dried amorphous SiO2, with strained, exposed Si and 1.4 free OH per nm², reaction O-H* + WF6 → O-WF5* + HF (first ligand exchange), 1.45 nm² cell by transition-state theory on RPBE//r2SCAN+rVV10 (remark: r2SCAN+rVV10 missed its lab check on barriers; one patch of a glass that a learned potential made) -> log10(r/s⁻¹) per free site from the gas at 1 Torr and 100 °C -17.1, log10(r/s⁻¹) per free site from the gas at 1 Torr and 200 °C -13.3, log10(r/s⁻¹) per free site from the gas at 1 Torr and 300 °C -10.9, log10(r/s⁻¹) per free site from the gas at 1 Torr and 400 °C -9.1